bare Ta(110), ordered monolayer of the phosphonic acid C11H25O4P (R-PO(OH)2 → RPO3H* + ½ H2, R = 11-hydroxyundecyl), 3.72 molecules per nm², 2 per cell by BEEF-vdW on rev-vdW-DF2 geometries (remark: this kind of calculation missed its lab check; such changes were mostly too negative) => ΔΦ -2.27 eV
a 4-atom Al cluster on bare C54-TiSi2(001), lowest form found, unreacted with the surface by RPBE (remark: the same calculation in r2SCAN+rVV10 missed its lab check; rests on an intact structure that is metastable against reacting with the surface; the thin slab distorts; the surface is metastable, as it has a lower form) => cluster binding energy per atom vs. separated adatoms on the surface (positive = bound) 0.39 eV, energy to remove one atom from the cluster as an isolated adatom 0.43 eV
zinc tin oxide Zn2SnO4 [P4_122], Pd_i defect by DD-RSH-CAM (remark: a lower state may be missing; less sure for a partly filled d or f shell; the host's gap may be too wide; this method missed its lab check) => transition level (4+/3+) above Ev 1.41 eV, transition level (4+/3+) below Ec 3.37 eV, triple donor level (3+/2+) above Ev 1.88 eV, triple donor level (3+/2+) below Ec 2.90 eV, double donor level (2+/+) above Ev 3.30 eV, double donor level (2+/+) below Ec 1.48 eV
Si(100)-(2×1), with one H on each dimer atom, C atom (in C7H9Mn; bonded to 2 H and 2 C) of the adsorbed product of the step Si-H* + Mn(EtCp)2 → Si-Mn(EtCp)* + EtCpH, coverage 0.85 per nm² by r2SCAN+rVV10 (remark: the product may have lower forms) => minimum C–H bond length 1.09 Å, maximum C–H bond length 1.10 Å, shortest C–C bond length 1.50 Å, length of the longest carbon–carbon bond 1.53 Å, height h above the top non-H atom of the adsorbate-free slab 3.8 Å
a-In-Zn-O (cation ratio In:Zn = 1:2), O atom (bonded to 4 Zn; 3.54 Å from the defect) at an O vacancy (charge +2; the missing O was bonded to 3 Zn; nearest metals Zn at 2.1 Å, Zn at 2.2 Å, Zn at 2.8 Å, Zn at 2.8 Å and Zn at 3.2 Å) by LAK on r2SCAN geometries (remark: such values missed their lab check; a learned potential made the glass) => ¹⁷O NMR quadrupolar coupling parameter C_Q 2.14 MHz
adsorbate-free Pt(111) surface, ordered monolayer of the phosphonic acid C6H7O3P (R-PO(OH)2 → RPO3H* + ½ H2, R = phenyl) by rev-vdW-DF2 (remark: not checked against measurements; a small difference, which magnifies errors; at one density or more, includes a rearrangement of the surface) => reaction energy ΔEr per molecule inserted into the monolayer (from 4.28 to 5.00 molecules/nm², negative if downhill) -1.3 eV
amorphous Ga-Zn oxide (Ga:Zn = 1:2), Zn atom (bonded to 4 O; 3.81 Å from the defect) at an O vacancy holding one H (charge -1; as H on metal; the missing O was bonded to 4 Zn; nearest metals Zn at 1.8 Å, Zn at 1.8 Å, Zn at 2.0 Å, Zn at 2.2 Å and Ga at 3.1 Å) by HSE06 on r2SCAN geometries (remark: such values missed their lab check; a learned potential made the glass; it may ionize in a larger cell; metals trap two of the electrons, and in HSE06 such forms are almost never as stable as charge +1) => C_Q(⁶⁷Zn) -4.4 MHz
antiferrodistortive SrTiO3, V_Ti defect, spin-polarized, total moment 1 μB at charge state -3 and 0 μB at charge state -4 by r²SCAN (remark: one charge is never the lowest (negative U); one charge would lose its carrier to a band; depends on the cell's size; may include a distortion of the host itself; from an extrapolated curve; such barriers missed their lab check, and real ones can be far lower) => Marcus barrier for electron capture in charge state -3 0.18 eV, classical activation energy for hole capture at charge -4, from the CC diagram 0.34 eV, Eb (Marcus), hole capture, q = -4 0.36 eV